Calculated properties

## initially clean ZrN(100) after adsorption of 2.4 I atoms per nm², 0.84 nm² surface cell
r2SCAN+rVV10 results
number of broken back bonds per cell: 0

## GaN(10-10), with one NH2 on each top Ga and one H on each top N, after replacing 4.1 NH2 per nm² by Cl, 0.99 nm² cell
r2SCAN+rVV10 results
number of broken back bonds per cell: 0

## Br adsorbed on clean Pd(111), coverage 5.1 nm⁻², 0.79 nm² surface cell
r2SCAN+rVV10 results
remark: its electronic state is in doubt; r2SCAN+rVV10's magnetism here may be an artefact
number of broken back bonds per cell: 0

## (11-20) face of 4H-SiC, initially bare, after adsorbing 11.2 HCl per square nanometre, 1.07 nm² surface cell
r2SCAN+rVV10 results
remark: a rebuilt layer, which a real surface needn't reach
number of broken back bonds per cell: 4

## rearranged m-ZrO₂(001) slab with HBr adsorbed on the bare surface at an areal density of 8.4 nm⁻², 1.07 nm² surface cell
r2SCAN+rVV10 results
remark: a rebuilt layer, which a real surface needn't reach
number of broken back bonds per cell: 5

## monolayer H-terminated Si(110) (one H per top Si atom) after adsorbing 3.2 HCl molecules per nm², 1.25 nm² surface cell
r2SCAN+rVV10 results
remark: a rebuilt layer, which a real surface needn't reach
number of broken back bonds per cell: 5

## initially bare NbN(100) with 1.3 × 10¹⁴ N cm⁻² replaced by O, 0.78 nm² surface cell
r2SCAN+rVV10 results
remark: a rebuilt layer, which a real surface needn't reach
number of broken back bonds per cell: 1

## I-covered Ge(100) at 9.4 I atoms/nm², starting from the clean p(2×2) buckled-dimer surface, 1.28 nm² surface cell
r2SCAN+rVV10 results
remark: a rebuilt layer, which a real surface needn't reach
number of broken back bonds per cell: 8

## initially bare rutile SnO2(110), after replacing 7.0 O per nm² by 2 F each, 1.29 nm² cell
r2SCAN+rVV10 results
remark: a rebuilt layer, which a real surface needn't reach; sensitive to the slab's thickness
number of broken back bonds per cell: 1